Simulation summary

RPBE gives O_i in cobalt (P6_3/mmc, hexagonal) (ferromagnetic, under 1 bar of O2, if no compound forms) (remark: this method missed its lab check on heats of solution) a log₁₀ ceq (dissolved O atoms per host atom, T = 100 °C) of -8.6, a log₁₀ ceq (dissolved O atoms per host atom, T = 400 °C) of -6.9 and a log₁₀ ceq (dissolved O atoms per host atom, T = 800 °C) of -6.0.